First-principles data

According to DFT-r2SCAN, SnAuTi<sub>4</sub>N<sub>2</sub> in No. 187 has a Ti–N nearest-neighbor distance of 2.08 angstrom, a Ti–Au nearest-neighbor distance of 2.83 angstrom and a Ti–Sn nearest-neighbor distance of 2.91 angstrom. According to DFT-r2SCAN, NaGdRe4O16·4H2O in P-4n2 has an occupation n_2p per O atom of 4.8, a centroid of the occupied O 2p PDOS (E<sub>VBM</sub> = 0) of -1.94 eV, an occupation n_1s per H atom of 0.3 and a centroid of the occupied H 1s PDOS (E<sub>VBM</sub> = 0) of -6.15 eV. According to DFT-r2SCAN, La<sub>4</sub>SiN<sub>2</sub> in No. 63 has a mean atoms-in-molecules (AIM) basin volume for La of 23.6 Å^3, a mean atoms-in-molecules (AIM) basin volume for Si of 33.3 Å^3 and a mean atoms-in-molecules (AIM) basin volume for N of 16.9 Å^3. At the DFT-r2SCAN level, V6MnFe in P4/mmm shows a V–Mn nearest-neighbor distance of 2.54 angstrom, a shortest V–V bond length of 2.54 angstrom and a V–Fe nearest-neighbor distance of 2.55 angstrom. According to DFT-r2SCAN, NiHoSb<sub>2</sub> in No. 129 has a width of the hyperbolic region of 0.00 eV and a mean interband ε″ (800–2500 nm) of 38. At the DFT-r2SCAN level, SmPdSb in P63/mmc shows a shear modulus μ of 34.8 GPa, an E-modulus of 92.8 GPa, a Poisson's coefficient ν of 0.33, a density of 8.84 g/cc, a bulk modulus −V(∂P/∂V) of 86.6 GPa and a universal elastic anisotropy (A<sub>U</sub>) of 0.35. At the r2SCAN+rVV10 level, NpZnRbTe<sub>3</sub> in No. 63 shows a Zn–Te nearest-neighbor distance of 2.64 angstrom, a Np–Te nearest-neighbor distance of 3.14 angstrom and a Rb–Te nearest-neighbor distance of 3.65 angstrom. At the DFT-r2SCAN level, m-Nb<sub>12</sub>O<sub>29</sub> shows a bulk modulus −V(∂P/∂V) of 169 GPa.